DFT results

Na₂TeO₄ in I-42m, no. 121 by r2SCAN+D3(BJ)-ATM -> electron effective mass m* 0.64 m₀
Mg4STe3 in R3m by HSE -> electron effective mass m* 0.24 m₀
In₂Ag₂TeSe₃ in C2, no. 5 by HISS+SOC -> electron effective mass m* 0.11 m₀
HgMg₆S₆Se in R3m, no. 160 by GGA-PBEsol -> electron effective mass m* 0.22 m₀
Sc₃RbK₂Te₆ in Cm, no. 8 by AK13 (remark: doubtful) -> electron effective mass m* 1.08 m₀
Sn₂GeSiO₈ in C2/m, no. 12 by AM05 -> electron effective mass m* 0.23 m₀
CuCa₂O₂I in R-3m, no. 166 by MGGAC -> electron effective mass m* 1.01 m₀
Rb₃Cs₃Cl₂Br₄ in C2, no. 5 by GGA-PBEsol -> electron effective mass m* 0.38 m₀
C₂MgN₂S₂ in P2₁/c, no. 14 by rVV10 -> electron effective mass m* 1.13 m₀
InBN2 in P-4m2 by r²SCAN -> electron effective mass m* 0.18 m₀
Cs2H2S in C2/c by GGA-PBEsol -> electron effective mass m* 0.47 m₀
Sr3VO4 in P2/c by HISS -> electron effective mass m* 0.67 m₀